DFT results

ωB97M-V/SMD//B3LYP-D4 gives the aqueous cleavage of the Si-O bond of Si(OH)3-OHf(OH)3 (a cluster model of a silicate of Hf) by F⁻ (3 further explicit waters, etchant at 1 mol/L, associative path) (remark: this method missed its lab check; includes the metal's uptake of water; the metal may hold too few waters; forms with a further bridge, which can be much lower, were left out) an electronic energy of the first transition state (Si-F bond formation) relative to the separated reactants of -109.0 kJ mol⁻¹, an electronic energy of the first intermediate (adduct) relative to the separated reactants of -117.2 kJ mol⁻¹, an electronic energy ΔE of the second TS (transfer of 2 H) measured from the separated reactants of -72.7 kJ mol⁻¹, an E_elec rel. to isolated reactants (2nd intermediate, adduct) of -122.5 kJ mol⁻¹ and an E_elec(TS3, Si–O cleavage) − ΣE_elec(isolated reactants) of -103.5 kJ mol⁻¹. ωB97M-V/SMD//B3LYP-D4 gives the aqueous oxidation of the Cd-Se bond of Cd(OH)(H2O)2-SeH (a cluster model of CdSe) by Br2 (3 further explicit waters, etchant at 1 mol/L, multistep oxidation) (remark: this method missed its lab check; no saddle was found, so a constrained structure stands in for it; includes the metal's uptake of water; the metal may hold too few waters) an electronic energy of the first transition state (Se-Br bond formation) relative to the separated reactants of -67.9 kJ mol⁻¹, a relative electronic energy of TS2 (Br–Br scission, separated reactants = 0) of -130.9 kJ mol⁻¹ and an electronic energy of TS3 (Se–Br bond formation) relative to separated reactants of -159.5 kJ mol⁻¹. ωB97M-V/SMD//B3LYP-D4 gives H3O⁺ attack on SiH2F-SiH3 (a molecular model of silicon) in water with hydrolysis of the Si–Si bond (explicit solvation by 3 further H2O, 1 mol dm⁻³ etchant, by an associative mechanism) (remark: this method missed its lab check; no saddle was found, so a constrained structure stands in for it; probably too high, as the hydronium must stay beside the bond) an electronic energy of the first transition state (Si-O bond formation) relative to the separated reactants of -3.7 kJ mol⁻¹. ωB97M-V/SMD//B3LYP-D4 gives the cleavage of the Ga–O bond by aqueous F⁻ in the Ga(OH)2(H2O)-OGa(OH)2(H2O) cluster model of Ga2O3 (3 additional explicit waters, etchant concentration 1 mol/L, via initial coordination of the entering group to the metal) (remark: this method missed its lab check; includes the metal's uptake of water; the metal may hold too few waters; forms with a further bridge, which can be much lower, were left out) an electronic energy of the first transition state (Ga-F bond formation) relative to the separated reactants of -83.1 kJ mol⁻¹. ωB97M-V/SMD//B3LYP-D4 gives the aqueous cleavage of the Si-Si bond of Si(SiH3)2F-SiH3 (a cluster model of silicon) by NH2O⁻ (3 further explicit waters, etchant at 1 mol/L, associative path) (remark: this method missed its lab check; no saddle was found, so a constrained structure stands in for it) an electronic energy of the first transition state (Si-O bond formation) relative to the separated reactants of -35.1 kJ mol⁻¹. ωB97M-V/SMD//B3LYP-D4 gives the oxidation of the Si-Si bond in the silicon cluster model SiH(SiH3)2-SiH3 by H2O2 in aqueous solution (4 additional explicit water molecules, 1 M etchant, stepwise oxidation) (remark: this method missed its lab check; no saddle was found, so a constrained structure stands in for it) an electronic energy of the first transition state (Si-O bond formation) relative to the separated reactants of 46.3 kJ mol⁻¹. ωB97M-V/SMD//B3LYP-D4 predicts that the cleavage by aqueous HF of the Ge–N bond in a GeF3-NH2 cluster modeling the oxidized surface of germanium nitride (explicit solvation by 3 further H2O, 1 mol dm⁻³ etchant, by an associative mechanism) (remark: this method missed its lab check; no saddle was found, so a constrained structure stands in for it) has an electronic energy of the first saddle point (Ge–F bond making with 2 H transfers) relative to the separated-reactant asymptote of -19.4 kJ mol⁻¹. ωB97M-V/SMD//B3LYP-D4 predicts that Si–Si bond breaking by F⁻ attack on SiH(SiH3)2-SiH3 in water (cluster model for Si) (1 M etchant, +6 explicit H2O, direct reaction, no adduct formed) (remark: this method missed its lab check; no saddle was found, so a constrained structure stands in for it) has an electronic energy of the first transition state relative to the separated reactants (Si-F forms and Si-Si breaks) of 59.2 kJ/mol. ωB97M-V/SMD//B3LYP-D4 gives the aqueous cleavage of the Ge-O bond of Ge(OH)-OGeOH (a cluster model of GeO) by HCl (3 further explicit waters, etchant at 1 mol/L, its parts already together, associative path) (remark: this method missed its lab check; no saddle was found, so a constrained structure stands in for it) an electronic energy of the first transition state (Ge-O bond formation) relative to the separated reactants of -46.0 kJ mol⁻¹. ωB97M-V/SMD//B3LYP-D4 predicts that OH⁻(aq) cleavage of the Si-C linkage of SiF3-CH=CH2, a cluster representing a low-k film as made or after plasma (explicit solvation by 3 further H2O, 1 mol dm⁻³ etchant, by an associative mechanism) (remark: this method missed its lab check; no saddle was found, so a constrained structure stands in for it) has a ΔE_elec of TS1 (Si–O formation, H transfer) vs. separated reactants of -21.8 kJ mol⁻¹. ωB97M-V/SMD//B3LYP-D4 gives Si-Si bond cleavage in SiH(OSiH3)(SiH3)-SiH3 (a cluster model of the native oxide on silicon) by HF2⁻ in aqueous solution (explicit solvation by 3 further H2O, 1 mol dm⁻³ etchant, by an associative mechanism) (remark: this method missed its lab check; no saddle was found, so a constrained structure stands in for it) an electronic energy of the first transition state (Si-F bond formation) relative to the separated reactants of -31.1 kJ mol⁻¹. ωB97M-V/SMD//B3LYP-D4 predicts that aqueous Ge-O scission with HF as the etching species (Ge(OH)-OGeOH cluster for GeO) (explicit solvation by 3 further H2O, 1 mol dm⁻³ etchant, by an associative mechanism) (remark: this method missed its lab check; no saddle was found, so a constrained structure stands in for it) has an electronic energy of the first saddle point (Ge–F bond making with 2 H transfers) relative to the separated-reactant asymptote of -30.1 kJ mol⁻¹ and an electronic energy of the fourth transition state relative to the separated reactants (Ge-O forms and Ge-O breaks) of -63.9 kJ/mol.